Calculated properties

At the PBE+D3(BJ) level, a substitutional Al impurity at the Sn site (site 2 of 2) in Cd1 Mg1 O6 Sn2 (R3, No. 146) (25% Al doping) shows a calculated largest energy gap near the Fermi level of 2.035 eV and a calculated ε(lowest unoccupied) − ε(highest occupied) of 0.000 eV.

At the rSCAN level, ordered Zr0.25Ti0.75N (Cmmm, No. 65) shows a density of electronic states g(E) within roughly 0.4 eV on either side of the Fermi level of 0.413 states/eV per atom.

At the r²SCAN+D4 level, As3 B1 Ga1 In4 P3 (Cm, No. 8) (remark: doubtful: it includes the strain energy of another functional's geometry) shows a mixing enthalpy with respect to Cm In4Ga2P3As3 and Cm In4B2P3As3 of 5.574 meV/atom.

At the GGA-PBEsol level, a neutral Ti vacancy (next to 8 Al and 4 Co) in Ti2Co3Al3 (P-4m2) (32-atom cell, from the pure elements) (remark: doubtful: it includes the strain energy of another functional's geometry) shows a ΔEf of 1.44 eV.

At the GGA-PBE level, Ge1 O8 Si1 W2 (Pmmm, No. 47) shows a density of electronic states g(E) within roughly 0.4 eV on either side of the Fermi level of 0.327 states/eV per atom.

At the r²SCAN level, SiWO4 (Cmmm) shows a ΔEf of -2.38 eV/atom.

According to PET-MAD-S 1.6 (machine-learned potential), the (110) surface of Li2AgPb (F-43m) (4.7 Å film) has a specific surface energy of 0.59 J m-2.

In experiments on AgCl (Fm-3m), the longitudinal speed of sound is 3.114 km/s (rock salt, 295 K, Hill average of single-crystal elastic constants, ultrasonic pulse), the transverse speed of sound is 1.206 km/s (rock salt, 300 K, Hill average of single-crystal constants, ultrasonic pulse) and the Debye temperature is 180 K (calorimetric, fit at T near theta/2). According to GGA-PBE, rock-salt silver chloride (Fm-3m, No. 225) has a longitudinal wave velocity of the polycrystalline aggregate of 3.080 km s⁻¹, a polycrystalline transverse sound velocity of 1.119 km s⁻¹ and a Debye characteristic temperature from elastic data of 135.1 K.

In experiments on the (110) surface of GaAs (F-43m), the electron affinity is 4.07 eV (single crystal, (110) face, photoelectric threshold minus gap). According to HSE06@PBE, the (110) surface of zinc-blende GaAs (F-43m) (10.2 Å film) has an electron affinity of 3.88 eV.

At the GGA-PBEsol level, the (0001) face of phenacite-type germanium nitride (7.8 Å thin film) (remark: doubtful: it includes the strain energy of another functional's geometry) shows a specific surface energy of 2.11 J m-2.

According to AM05, a neutral Ge vacancy (site 9 of 15) in ordered Si0.0625Ge0.9375 (P3m1, No. 156) (supercell of 48 atoms) (remark: doubtful) has a total spin moment per cell of 0.250 μB and a largest on-site spin moment of 0.036 μB.

At the LDA level, the (100) face of h-TiAl2 (7.8 Å thin film) shows a work function Φ of 4.32 eV.

According to GGA-PBEsol, the (010) face of As1 Ga3 P2 (Imm2, No. 44) (11.7 Å thin film) has a calculated lowest direct band-gap energy E_dir of 1.461 eV.

At the GGA-PBE level, the (010) surface of PbSi2Ge3 (Imm2) (6.1 Å film) shows a work function Φ of 4.52 eV.

According to GGA-PBEsol, neutral Mg on the Ni site (3-fold site) in B6 Mg3 Ni20 (Fm-3m, No. 225) (supercell of 29 atoms) has a density of electronic states g(E) within roughly 0.4 eV on either side of the Fermi level of 0.655 states/eV per atom.

According to GGA-PBEsol, the (010) face of ordered TaAs0.5P0.5 (Imm2, No. 44) (6.8 Å thin film) (remark: doubtful: it includes the strain energy of another functional's geometry) has a specific surface energy of 2.73 J m-2.